Calculated properties

r2SCAN run on Ca2Ni4GaGe3 (P-4m2) finished: E_f = -0.53 eV/atom
r2SCAN run on tetragonal VCuAu (P4/nmm, tetragonal) finished: E_f = -0.02 eV/atom
r2SCAN run on trigonal CaRhIrO6 (P-31c, trigonal) finished: E_f = -1.39 eV/atom
r2SCAN run on Mg5In4Bi (P4/mmm) finished: E_f = -0.09 eV/atom
r2SCAN run on tetragonal HfZn8 (I4/mmm, tetragonal) finished: E_f = -0.08 eV/atom
r2SCAN+rVV10 run on tetragonal SbOF3 (P4_2/mnm, tetragonal) finished: E_f = -2.13 eV/atom
r2SCAN+rVV10 run on monoclinic K2InP2S7 (C2/m, monoclinic) finished: E_f = -0.84 eV/atom
r2SCAN run on cubic Li2PtAl (F-43m, cubic) finished: E_f = -0.73 eV/atom
r2SCAN run on orthorhombic Li2PaSe3 (Immm, orthorhombic) finished: E_f = -1.56 eV/atom
r2SCAN run on tetragonal Rh4Cu (I4/m, tetragonal) finished: E_f = 0.03 eV/atom
r2SCAN run on Zr3Pd2Zn9 (Immm) finished: E_f = -0.39 eV/atom
r2SCAN+U run on monoclinic Cd2Fe3O8 (C2, monoclinic) finished: E_f = -1.31 eV/atom
r2SCAN run on monoclinic Y2Pt5B (Cm, monoclinic) finished: E_f = -1.03 eV/atom
r2SCAN run on monoclinic NiRhPt (Cm, monoclinic) finished: E_f = -0.05 eV/atom
r2SCAN run on ScZr5In3 (P63/mcm) finished: E_f = -0.35 eV/atom
r2SCAN run on Mo2CrGa (Ama2) finished: E_f = -0.05 eV/atom
r2SCAN+rVV10 run on C16H10 (P21/c) finished: E_f = 0.18 eV/atom
r2SCAN run on orthorhombic La2NiAg3 (Pmm2, orthorhombic) finished: E_f = -0.24 eV/atom
r2SCAN run on monoclinic Ag2ZnF8 (P2_1/c, monoclinic) finished: E_f = -1.57 eV/atom
r2SCAN+rVV10 run on GeSbSe (C2/m) finished: E_f = -0.10 eV/atom
r2SCAN run on Sr5Rh19P12 (P-62m) finished: E_f = -0.96 eV/atom
r2SCAN+U run on CsCeCl4 (Cmcm) finished: E_f = -2.55 eV/atom
r2SCAN run on orthorhombic NbCo2P (Pnma, orthorhombic) finished: E_f = -0.56 eV/atom
r2SCAN run on SrZn4Ga2 (Cmmm) finished: E_f = -0.27 eV/atom
r2SCAN+rVV10 run on triclinic C10H9ClO2 (P-1, triclinic) finished: E_f = -0.24 eV/atom
r2SCAN run on tetragonal Sr2Pt4ZnIn3 (P-4m2, tetragonal) finished: E_f = -0.76 eV/atom
r2SCAN+rVV10 run on monoclinic Tl4Sb2S5 (Cm, monoclinic) finished: E_f = -0.38 eV/atom
r2SCAN run on orthorhombic CaZnOSe (Cmc2_1, orthorhombic) finished: E_f = -2.00 eV/atom
r2SCAN run on tetragonal TiNiPd6 (P4/mmm, tetragonal) finished: E_f = -0.34 eV/atom
r2SCAN+rVV10 run on Cs2(N3)Cl (P4/mbm) finished: E_f = -0.95 eV/atom
r2SCAN run on hexagonal Zr6MnGe2 (P-62m, hexagonal) finished: E_f = -0.50 eV/atom
r2SCAN run on Y2IrPt3Si4 (P-4m2) finished: E_f = -1.17 eV/atom